We ran r2SCAN on trigonal TiV3Al2C2 (space group P3m1, #156) and found that its states at the Fermi level per eV per atom of its element (Ti 3d) is 0.74, its states at the Fermi level per eV per atom of its element (V 3d) is 0.96, its states at the Fermi level per eV per atom of its element (Al 3p) is 0.12 and its states at the Fermi level per eV per atom of its element (C 2p) is 0.049.
We ran r2SCAN on Zr3Al (space group I4/mmm) and found that its states at the Fermi level per eV per atom of its element (Zr 4d) is 0.97 and its states at the Fermi level per eV per atom of its element (Al 3p) is 0.39.
We ran r2SCAN on monoclinic La2NiSi2 (space group C2/m, #12) and found that its states at the Fermi level per eV per atom of its element (La 5d) is 0.59, its states at the Fermi level per eV per atom of its element (La 4f) is 0.054, its states at the Fermi level per eV per atom of its element (Ni 3d) is 0.33 and its states at the Fermi level per eV per atom of its element (Si 3p) is 0.18.
We ran r2SCAN on tetragonal Ba5Al (space group P4/mmm, #123) and found that its states at the Fermi level per eV per atom of its element (Ba 5d) is 0.37 and its states at the Fermi level per eV per atom of its element (Al 3p) is 0.66.